Calculated properties

According to DFT (r2SCAN), AuPd [I41/amd] (on the lattice of AuCu) has a lowest ω_opt(Γ) (< 0 if imaginary) of 125.5 cm⁻¹. At the DFT-PBEsol level, AuZn2AlTe4 [I-42m] shows a lowest ω_opt(Γ) (< 0 if imaginary) of 34.93 cm⁻¹.